N substituting for O (site 2 of 3) in MoO3-II (space group P21/m) (1 in 24) was studied in r²SCAN+rVV10, where its net spin magnetic moment per cell equals 1 μB and its maximum local spin moment equals 0.619 μB. A neutral vacant Pd site in K2PdCl4 (space group P4/mmm) (28-atom supercell) was studied in GGA-PBEsol, where its net spin magnetic moment per cell equals 2.002 μB and its maximum local spin moment equals 0.223 μB. A neutral Ge vacancy in wurtzite SiGe (space group P63mc) (48-atom cell) was studied in GGA-PBEsol, where its net spin magnetic moment per cell equals 0.006 μB and its maximum local spin moment equals 0.000 μB. Within r²SCAN, Sb incorporated on the Ge sublattice in GeSi2N4 (space group Cc) (on 1 of 4 sublattice sites) is found to have a net spin magnetic moment per cell of 1 μB and a maximum local spin moment of 0.198 μB. A neutral vacant O site (site 3 of 3) in NaCo5O3F5 (space group Cm) (28-atom supercell) was studied in r²SCAN (remark: not the ground state), where its net spin magnetic moment per cell equals 28.04 μB and its maximum local spin moment equals 2.541 μB. Within PW91, Sb incorporated on the Zr sublattice in Ba2TiZrO6 (space group Fm-3m) (on 1 of 4 sublattice sites) (remark: doubtful) is found to have a net spin magnetic moment per cell of 0.254 μB and a maximum local spin moment of 0.070 μB. Within PW91, a neutral F vacancy (next to 3 H) in KH3F4 (space group R-3c) (32-atom cell) is found to have a net spin magnetic moment per cell of 1 μB and a maximum local spin moment of 0.193 μB. Si incorporated on the N sublattice in zinc-blende AlN (on 1 of 16 sublattice sites) was studied in GGA-PBEsol, where its net spin magnetic moment per cell equals 0.999 μB and its maximum local spin moment equals 0.199 μB. Bi incorporated on the Ge sublattice in Zn2SiGeAs4 (space group I-4) (on 1 of 4 sublattice sites) was studied in HSE03 (remark: doubtful), where its net spin magnetic moment per cell equals 0.500 μB and its maximum local spin moment equals 0.042 μB. Ge incorporated on the Ga sublattice in CrGaO3 (space group R3c) (12.5% Ge doping) was studied in LAK, where its net spin magnetic moment per cell equals 25 μB and its maximum local spin moment equals 3.072 μB. Within HSEsol, Si incorporated on the Al sublattice in AlAs (on 1 of 16 sublattice sites) (remark: doubtful) is found to have a net spin magnetic moment per cell of 0.000 μB and a maximum local spin moment of 0.000 μB. A neutral vacant Zn site in BaZnAsF (space group P4/nmm) (32-atom supercell) was studied in PBE0 (remark: doubtful), where its net spin magnetic moment per cell equals 0.000 μB. P incorporated on the Se sublattice in Al4SeS3 (space group P3m1) (on 1 of 4 sublattice sites) was studied in PBE+D3(BJ) (remark: doubtful), where its net spin magnetic moment per cell equals 0.939 μB. A neutral vacant Zr site in anatase-type ZrO2 (30-atom supercell) was studied in LAK, where its net spin magnetic moment per cell equals 4 μB and its maximum local spin moment equals 0.631 μB. Within GGA-PBEsol, S incorporated on the N sublattice (next to 2 Al and 4 Sc) in AlSc4N5 (space group I4/m) (on 1 of 15 sublattice sites) (remark: doubtful) is found to have a net spin magnetic moment per cell of 0.203 μB and a maximum local spin moment of 0.007 μB. Within GGA-PBEsol, Cl substituting for Se in Sn3SeTe2 (space group P-3m1) (1 in 4) (remark: doubtful) is found to have a net spin magnetic moment per cell of 0.109 μB and a maximum local spin moment of 0.004 μB.